We ran HSE06 with spin–orbit coupling on valence-band holes in Sr2LaGaO5 in Fmmm and found that its Seebeck coefficient at 300 K and a carrier concentration of 1e+18 cm⁻³ is 592 uV/K, its Seebeck coefficient at 300 K and a carrier concentration of 1e+19 cm⁻³ is 395 uV/K, its Seebeck coefficient at 300 K and a carrier concentration of 1e+20 cm⁻³ is 206 uV/K and its Seebeck coefficient at 300 K and a carrier concentration of 1e+21 cm⁻³ is 76 uV/K.
When conduction-band electrons in BiGeF7 in P21 is calculated with HSE06 with spin–orbit coupling, the Seebeck coefficient at 300 K and a carrier concentration of 1e+18 cm⁻³ is -511 uV/K, the Seebeck coefficient at 300 K and a carrier concentration of 1e+19 cm⁻³ is -315 uV/K, the Seebeck coefficient at 300 K and a carrier concentration of 1e+20 cm⁻³ is -141 uV/K and the Seebeck coefficient at 300 K and a carrier concentration of 1e+21 cm⁻³ is -59 uV/K.
When conduction-band electrons in BeZnSi2As4 in I-4 is calculated with r2SCAN with spin–orbit coupling, the Seebeck coefficient at 300 K and a carrier concentration of 1e+18 cm⁻³ is -500 uV/K, the Seebeck coefficient at 300 K and a carrier concentration of 1e+19 cm⁻³ is -305 uV/K, the Seebeck coefficient at 300 K and a carrier concentration of 1e+20 cm⁻³ is -131 uV/K and the Seebeck coefficient at 300 K and a carrier concentration of 1e+21 cm⁻³ is -39 uV/K.
We ran HSE06 with spin–orbit coupling on conduction-band electrons in churchite-(Y) (YPO4·2H2O) and found that its Seebeck coefficient at 300 K and a carrier concentration of 1e+18 cm⁻³ is -412 uV/K, its Seebeck coefficient at 300 K and a carrier concentration of 1e+19 cm⁻³ is -221 uV/K, its Seebeck coefficient at 300 K and a carrier concentration of 1e+20 cm⁻³ is -73 uV/K and its Seebeck coefficient at 300 K and a carrier concentration of 1e+21 cm⁻³ is -17 uV/K.
We ran r2SCAN with spin–orbit coupling on conduction-band electrons in La2Ti2O7 (lanthanum dititanate) in C2/m and found that its Seebeck coefficient at 300 K and a carrier concentration of 1e+18 cm⁻³ is -739 uV/K, its Seebeck coefficient at 300 K and a carrier concentration of 1e+19 cm⁻³ is -540 uV/K, its Seebeck coefficient at 300 K and a carrier concentration of 1e+20 cm⁻³ is -343 uV/K and its Seebeck coefficient at 300 K and a carrier concentration of 1e+21 cm⁻³ is -155 uV/K.
We ran HSE06 with spin–orbit coupling on valence-band holes in Zn3Al2SeS5 in R3 and found that its Seebeck coefficient at 300 K and a carrier concentration of 1e+18 cm⁻³ is 595 uV/K, its Seebeck coefficient at 300 K and a carrier concentration of 1e+19 cm⁻³ is 397 uV/K, its Seebeck coefficient at 300 K and a carrier concentration of 1e+20 cm⁻³ is 207 uV/K and its Seebeck coefficient at 300 K and a carrier concentration of 1e+21 cm⁻³ is 55 uV/K.
When valence-band holes in K4UO5 in P-1 is calculated with r2SCAN with spin–orbit coupling (remark: The holes are so heavy that they may hop rather than move in bands, which the calculation assumes), the Seebeck coefficient at 300 K and a carrier concentration of 1e+18 cm⁻³ is 757 uV/K, the Seebeck coefficient at 300 K and a carrier concentration of 1e+19 cm⁻³ is 558 uV/K, the Seebeck coefficient at 300 K and a carrier concentration of 1e+20 cm⁻³ is 361 uV/K and the Seebeck coefficient at 300 K and a carrier concentration of 1e+21 cm⁻³ is 169 uV/K.
We ran r2SCAN with spin–orbit coupling on electrons in monoclinic SiP2O7 in P21/c and found that its Seebeck coefficient at 300 K and a carrier concentration of 1e+18 cm⁻³ is -412 uV/K, its Seebeck coefficient at 300 K and a carrier concentration of 1e+19 cm⁻³ is -220 uV/K and its Seebeck coefficient at 300 K and a carrier concentration of 1e+20 cm⁻³ is -75 uV/K.
When conduction-band electrons in minyulite (KAl2(PO4)2F·4H2O) is calculated with HSE06 with spin–orbit coupling, the Seebeck coefficient at 300 K and a carrier concentration of 1e+18 cm⁻³ is -416 uV/K, the Seebeck coefficient at 300 K and a carrier concentration of 1e+19 cm⁻³ is -224 uV/K and the Seebeck coefficient at 300 K and a carrier concentration of 1e+20 cm⁻³ is -73 uV/K.
We ran r2SCAN with spin–orbit coupling on conduction-band electrons in ordered Hg0.5Zn0.5Se in P-4m2 (remark: The undoped crystal's own electrons and holes change the coefficient by 10 μV/K or more up to 10¹⁸ per cm³ at 600 K and up to 10¹⁸ at 900 K, and the second set's often at heavier doping and lower temperature too. Those values hang on the gap, and on giving electrons and holes the same relaxation time. r2SCAN usually makes a gap too narrow. HSE06 gives these bands a gap of 0.79 eV) and found that its Seebeck coefficient at 300 K and a carrier concentration of 1e+18 cm⁻³ is -133 uV/K and its Seebeck coefficient at 300 K and a carrier concentration of 1e+19 cm⁻³ is -45 uV/K.
When electrons in Cd2BeO3 in Cmc21 is calculated with HSE06 with spin–orbit coupling, the Seebeck coefficient at 300 K and a carrier concentration of 1e+18 cm⁻³ is -336 uV/K, the Seebeck coefficient at 300 K and a carrier concentration of 1e+19 cm⁻³ is -153 uV/K and the Seebeck coefficient at 300 K and a carrier concentration of 1e+20 cm⁻³ is -43 uV/K.
When valence-band holes in GaV3O9 in C2/c is calculated with r2SCAN with spin–orbit coupling (remark: The holes are so heavy that they may hop rather than move in bands, which the calculation assumes), the Seebeck coefficient at 300 K and a carrier concentration of 1e+18 cm⁻³ is 741 uV/K, the Seebeck coefficient at 300 K and a carrier concentration of 1e+19 cm⁻³ is 543 uV/K, the Seebeck coefficient at 300 K and a carrier concentration of 1e+20 cm⁻³ is 345 uV/K and the Seebeck coefficient at 300 K and a carrier concentration of 1e+21 cm⁻³ is 148 uV/K.
When holes in Ca2ZnPN in P21/m is calculated with r2SCAN with spin–orbit coupling, the Seebeck coefficient at 300 K and a carrier concentration of 1e+18 cm⁻³ is 436 uV/K, the Seebeck coefficient at 300 K and a carrier concentration of 1e+19 cm⁻³ is 244 uV/K, the Seebeck coefficient at 300 K and a carrier concentration of 1e+20 cm⁻³ is 93 uV/K and the Seebeck coefficient at 300 K and a carrier concentration of 1e+21 cm⁻³ is 20 uV/K.
When valence-band holes in HfPN3 in C2/c is calculated with r2SCAN with spin–orbit coupling, the Seebeck coefficient at 300 K and a carrier concentration of 1e+18 cm⁻³ is 560 uV/K, the Seebeck coefficient at 300 K and a carrier concentration of 1e+19 cm⁻³ is 363 uV/K, the Seebeck coefficient at 300 K and a carrier concentration of 1e+20 cm⁻³ is 178 uV/K and the Seebeck coefficient at 300 K and a carrier concentration of 1e+21 cm⁻³ is 60 uV/K.
We ran HSE06 with spin–orbit coupling on conduction-band electrons in ordered Ga0.25Al0.75N in P-43m and found that its Seebeck coefficient at 300 K and a carrier concentration of 1e+18 cm⁻³ is -478 uV/K, its Seebeck coefficient at 300 K and a carrier concentration of 1e+19 cm⁻³ is -282 uV/K, its Seebeck coefficient at 300 K and a carrier concentration of 1e+20 cm⁻³ is -110 uV/K and its Seebeck coefficient at 300 K and a carrier concentration of 1e+21 cm⁻³ is -28 uV/K.
When electrons in Hg2ZnO3 in Cmc21 is calculated with r2SCAN with spin–orbit coupling (remark: The undoped crystal's own electrons and holes change the coefficient by 10 μV/K or more up to 10¹⁹ per cm³ at 300 K, up to 10²⁰ at 600 K and up to 10²⁰ at 900 K, and the second set's often at heavier doping and lower temperature too. Those values hang on the gap, and on giving electrons and holes the same relaxation time. r2SCAN usually makes a gap too narrow. HSE06 gives these bands a gap of 0.08 eV), the Seebeck coefficient at 300 K and a carrier concentration of 1e+18 cm⁻³ is -60 uV/K, the Seebeck coefficient at 300 K and a carrier concentration of 1e+19 cm⁻³ is -114 uV/K and the Seebeck coefficient at 300 K and a carrier concentration of 1e+20 cm⁻³ is -83 uV/K.
When conduction-band electrons in zinc-blende beryllium sulfide in F-43m is calculated with r2SCAN with spin–orbit coupling, the Seebeck coefficient at 300 K and a carrier concentration of 1e+18 cm⁻³ is -471 uV/K, the Seebeck coefficient at 300 K and a carrier concentration of 1e+19 cm⁻³ is -276 uV/K, the Seebeck coefficient at 300 K and a carrier concentration of 1e+20 cm⁻³ is -107 uV/K and the Seebeck coefficient at 300 K and a carrier concentration of 1e+21 cm⁻³ is -27 uV/K.
We ran HSE06 with spin–orbit coupling on conduction-band electrons in RbCaH3 (rubidium calcium hydride) in Pm-3m and found that its Seebeck coefficient at 300 K and a carrier concentration of 1e+18 cm⁻³ is -497 uV/K, its Seebeck coefficient at 300 K and a carrier concentration of 1e+19 cm⁻³ is -302 uV/K, its Seebeck coefficient at 300 K and a carrier concentration of 1e+20 cm⁻³ is -126 uV/K and its Seebeck coefficient at 300 K and a carrier concentration of 1e+21 cm⁻³ is -32 uV/K.
When valence-band holes in Ba(AsF6)2 (barium hexafluoroarsenate) in P1 is calculated with HSE06 with spin–orbit coupling (remark: The holes are so heavy that they may hop rather than move in bands, which the calculation assumes), the Seebeck coefficient at 300 K and a carrier concentration of 1e+18 cm⁻³ is 822 uV/K, the Seebeck coefficient at 300 K and a carrier concentration of 1e+19 cm⁻³ is 624 uV/K, the Seebeck coefficient at 300 K and a carrier concentration of 1e+20 cm⁻³ is 425 uV/K and the Seebeck coefficient at 300 K and a carrier concentration of 1e+21 cm⁻³ is 223 uV/K.
We ran r2SCAN with spin–orbit coupling on valence-band holes in InAlO3 in P63/mmc and found that its Seebeck coefficient at 300 K and a carrier concentration of 1e+18 cm⁻³ is 723 uV/K, its Seebeck coefficient at 300 K and a carrier concentration of 1e+19 cm⁻³ is 525 uV/K, its Seebeck coefficient at 300 K and a carrier concentration of 1e+20 cm⁻³ is 329 uV/K and its Seebeck coefficient at 300 K and a carrier concentration of 1e+21 cm⁻³ is 156 uV/K.
We ran r2SCAN with spin–orbit coupling on valence-band holes in Sr3Zr2O7 in I4/mmm and found that its Seebeck coefficient at 300 K and a carrier concentration of 1e+18 cm⁻³ is 622 uV/K, its Seebeck coefficient at 300 K and a carrier concentration of 1e+19 cm⁻³ is 424 uV/K, its Seebeck coefficient at 300 K and a carrier concentration of 1e+20 cm⁻³ is 232 uV/K and its Seebeck coefficient at 300 K and a carrier concentration of 1e+21 cm⁻³ is 102 uV/K.
When conduction-band electrons in Rb2AgTaS4 in Fddd is calculated with r2SCAN with spin–orbit coupling, the Seebeck coefficient at 300 K and a carrier concentration of 1e+18 cm⁻³ is -694 uV/K, the Seebeck coefficient at 300 K and a carrier concentration of 1e+19 cm⁻³ is -496 uV/K, the Seebeck coefficient at 300 K and a carrier concentration of 1e+20 cm⁻³ is -301 uV/K and the Seebeck coefficient at 300 K and a carrier concentration of 1e+21 cm⁻³ is -115 uV/K.
When holes in Sr2Bi2O7 in Imma is calculated with r2SCAN with spin–orbit coupling (remark: The undoped crystal's own electrons and holes change the coefficient by 10 μV/K or more up to 10¹⁸ per cm³ at 600 K and up to 10¹⁹ at 900 K, and the second set's often at heavier doping and lower temperature too. Those values, of which some even have their sign reversed, hang on the gap, and on giving electrons and holes the same relaxation time. r2SCAN usually makes a gap too narrow. HSE06 gives these bands a gap of 1.71 eV), the Seebeck coefficient at 300 K and a carrier concentration of 1e+18 cm⁻³ is 695 uV/K, the Seebeck coefficient at 300 K and a carrier concentration of 1e+19 cm⁻³ is 496 uV/K, the Seebeck coefficient at 300 K and a carrier concentration of 1e+20 cm⁻³ is 298 uV/K and the Seebeck coefficient at 300 K and a carrier concentration of 1e+21 cm⁻³ is 106 uV/K.
When holes in CdPdF6 in R-3 is calculated with HSE06 with spin–orbit coupling, the Seebeck coefficient at 300 K and a carrier concentration of 1e+18 cm⁻³ is 776 uV/K, the Seebeck coefficient at 300 K and a carrier concentration of 1e+19 cm⁻³ is 578 uV/K, the Seebeck coefficient at 300 K and a carrier concentration of 1e+20 cm⁻³ is 380 uV/K and the Seebeck coefficient at 300 K and a carrier concentration of 1e+21 cm⁻³ is 190 uV/K.